With DFT (PBEsol), we obtain for the band of the symmetric C-H stretch of CH3 bonded to C (one mode per cell) at the reacting site after the step Si-H* + Si(nPr)(OMe)3 → Si-Si(nPr)(OMe)2* + MeOH on dimerized Si(100) slab (2×1 reconstruction, one terminal H per dimer atom) (computational cell 1.2 nm² in area) (remark: the product may have lower forms) a harmonic vibrational frequency of 2942 cm^-1.
With rev-vdW-DF2, we obtain for the band of the torsion of OH bonded to Si (one mode per cell) at the reacting site after the step O-H* + HfBr4 → O-HfBr3* + HBr on α-cristobalite SiO2(101) with 4.9 single silanols per nm² (1.6 nm² cell) (remark: such values missed their lab check in r2SCAN+rVV10; the product may have lower forms) a harmonic vibrational frequency of 476 cm^-1.